r2SCAN + SOC run on orthorhombic SrZrO3 (strontium zirconium oxide) in Cmcm, n-type carriers finished: maximum S²σ/τ at 300 K = 9.7 ×10¹⁰ W/(m K² s), maximum S²σ/τ at 600 K = 33 ×10¹⁰ W/(m K² s), maximum S²σ/τ at 900 K = 63 ×10¹⁰ W/(m K² s)